First-principles data

When P0.8La0.2O2.3/gallium nitride is calculated with r2SCAN with hybrid band edges (remark: a learned potential made the glass), the hole barrier is 1.315 eV.